[PET-MAD-S 1.6 (machine-learned potential)] InBP2 [R3m, no. 160], -1.2% biaxial strain parallel to (0001): volume per atom = 17.8 Å3/atom
[optB88-vdW] SnTaS2Se2 [P3m1, no. 156]: volume per atom = 23.0 Å3/atom
[GGA-PBEsol] In3GaTe2Se2 [F222, no. 22], -1% [001] uniaxial strain: volume per atom = 27.2 Å3/atom
[rev-vdW-DF2] WMoS2Se2 [Pm, no. 6], +3% biaxial strain parallel to (001): volume per atom = 20.0 Å3/atom
[CHGNet 0.3.0 (machine-learned potential)] Nb2Se5 [I4/mmm, no. 139]: volume per atom = 41.4 Å3/atom
[DFT-LDA] ordered Mg0.25Zn0.75S [Pmm2, no. 25], +1% biaxial strain parallel to (001): volume per atom = 19.9 Å3/atom
[PET-OMAD-S (machine-learned potential)] Mg2Zn3S4Se [R3m, no. 160]: volume per atom = 21.1 Å3/atom
[GGA-PBEsol] ordered Ge0.5Si2.5C [R3m, no. 160]: volume per atom = 14.4 Å3/atom
[PET-OMat-S (machine-learned potential)] MoNi3Ge2Si2 [Pm, no. 6]: volume per atom = 13.8 Å3/atom
[GGA-PBEsol] ordered ZnS0.25Te0.75 [Pmm2, no. 25]: volume per atom = 25.6 Å3/atom
[r²SCAN] Ba2ScNbO6 [P4/mmm, no. 123], +3% [110] uniaxial strain: volume per atom = 14.3 Å3/atom
[rev-vdW-DF2] B2NSb [P-3m1]: volume per atom = 11.8 Å3/atom